Compound  Space group  System  Method  Remark  Total magnetic moment per atom [μ_B/atom]  measured
NbCu7  Fm-3m  +1.6% biaxial strain in the (001) plane  OFR2  doubtful  0.21  -
V3Te4Se2  P3m1  -  r2SCAN+D3(BJ)  -  0.34  -
Mg4NiO5  C2/m  spins parallel  WC  -  0.20  -
Co2NiSiO4  Fmm2  -  OFR2  -  0.75  -
Mn2Fe3Ni2  I4mm  -2% biaxial strain in the (110) plane  GGA-PBEsol  doubtful: the cells may be in different spin or electronic states, so their differences needn't come from the stated change  0.39  -
YRu3AlBi  P-6m2  -  vdW-DF-C09  -  0.07  -
C4SiV2Zr  P3m1  on the lattice of ZrMo2SiC4  r2SCAN+SOC  -  0.25  -
Fe3Ge2Tl  P6/mmm  -  LDA  not the ground state  0.70  -
Fe6GaGe  P4/mmm  -1.5% biaxial strain in the (001) plane  GGA-PBEsol  -  1.66  -
Te8TiV3  R-3m  spins parallel  rVV10+SOC  -  0.33  -
CoFe6Ni5  P2/m  at 9 GPa  LDA  -  1.54  -
NaGdRuH6  F-43m  -  SCAN+rVV10  -  0.78  -
CrNi3  Pmmm  +0.5% biaxial strain in the (001) plane  GGA-PBEsol  doubtful  0.00  -
PtCo4In  P-6m2  -  GGA-PBEsol  -  1.02  -
Al6LaMn  P4/mmm  -  HSE06  -  0.39  -
gupeiite (Fe3Si)  -  -4.5% uniaxial strain along [111], other dimensions held  GGA-PBEsol  -  1.05  unstrained Fe3Si (DO3, Fm-3m): saturation moment per atom 1.2 μB (extrapolated to 0 K)
C2CuK2O6  Fdd2  -  GGA-PBEsol  -  0.09  -
NbCo2Pt  P4/mmm  -  optB86b-vdW+SOC  -  0.19  -
Br2ClTi  Ama2  -  HSE06  -  0.04  -
Mn3Pd5Pt2  P4/mmm  -  r²SCAN  -  1.42  -
MnPSr  P4/nmm  -  r²SCAN  -  0.67  -
Cl6Cs2NaTi  Fm-3m  -  optB88-vdW  -  0.10  -
cubic O3SrV  Pm-3m  +2.25% shear strain between [110] and [001]  r²SCAN  -  0.20  -
FeIr6Ti  P-6m2  -  TPSS  not the ground state  0.30  -
O4Se2V3  P3m1  -  r2SCAN+D3(BJ)  -  0.33  -
CN3VZr3  P4/mmm  on the lattice of Zr3HfCN3  GGA-PBEsol  -  0.18  -
NpOs2Si2  I4/mmm  -  GGA-PBEsol  -  0.64  -
CrTi2NbN4  R3m  -  r²SCAN  -  0.29  -
Cr2WCo5  Cmmm  -  HSE06  doubtful: the cell isn't fully relaxed  1.73  -
BrI2Ti  Ama2  -  r²SCAN  -  0.25  -
Fe2MoPt3  P4/mmm  -1.6% biaxial strain in the (001) plane  r²SCAN  -  1.21  -
Se8SnTa2V  P3m1  -2% uniaxial strain along [11-20]  BEEF-vdW  -  0.09  -